tetragonal VTaHf2N2 (P4mm) was studied in r²SCAN, where its maximum zone-center phonon frequency without the nonanalytic correction equals 543 cm-1, its lowest optic-mode frequency ω_opt,min equals 121 cm-1 and its rms vibrational wavenumber equals 314 cm-1.